First-principles data

Within PBEsol, CaLa2FeO6 [R-3] is found to have a formation energy of -2.8 eV per atom.
MoSSe [P-6m2] (+2% biaxial strain in the (0001) plane) was studied in PBE+D3(BJ), where its volume equals 19 Å³ per atom.
Within MACE-MPA-0 (machine-learned potential), C$_{2}$Nb$_{3}$V [P3m1] is found to have a formation energy of -0.5 eV per atom.
VCr3C4 [Pmmm] was studied in PBE, where its volume equals 9 Å³ per atom.
Within HSE06, HfO$_{2}$ [P4$_{2}$/nmc] is found to have a calculated band gap of 6.3 eV. As measured, HfO2 (phase not stated) has a band gap of 5.65 eV (300 K).
MoNbS$_{3}$Se [P3m1] was studied in PBE+D3(BJ) (remark: doubtful), where its density of states within about 0.4 eV of the Fermi level equals 0.368 states/eV per atom.
Within PBEsol, double perovskite LiO$_{6}$ReSr$_{2}$ [Fm$\bar{3}$m] (+3% uniaxial strain along [111], other dimensions held) (remark: doubtful) is found to have a hole mass (harmonic mean over directions) of 1.538 m_e.
Within PET-MAD-S 1.6 (machine-learned potential), CdHg$_{4}$InSr$_{2}$ [R$\bar{3}$m] is found to have a shear modulus (Hill average) of 8.00 GPa, a Young's modulus (Hill average) of 22.46 GPa, an elastic constant C11 of 49.84 GPa, an elastic constant C12 of 34.27 GPa, an elastic constant C13 of 32.84 GPa and an elastic constant C33 of 52.38 GPa.
Ag$_{5}$Ir$_{5}$NaY [Cmm2] (at 12 GPa) was studied in PBEsol, where its volume equals 17 Å³ per atom.
beta-Sn [I4$_{1}$/amd] was studied in optB88-vdW, where its resistivity times mean free path, ρλ (in the basal plane) equals 7.906 10⁻¹⁶ Ω m² and its resistivity times mean free path, ρλ (along c) equals 9.707 10⁻¹⁶ Ω m².
Within r²SCAN+rVV10, ordered WS$_{1.5}$Te$_{0.5}$ [Pmc2$_{1}$] (-1.2% uniaxial strain along [100]) (remark: doubtful) is found to have a mean electron effective mass of 0.60 electron masses.
BiFe$_{2}$O$_{6}$Ti [R3] was studied in PET-OMat-S (machine-learned potential), where its volume equals 12 Å³ per atom.